Computed values

crystal & symmetry & method & formation energy [eV/atom] \\
\hline
Cd7HgSe8 & P3m1 & DFT-PBEsol & -0.5 \\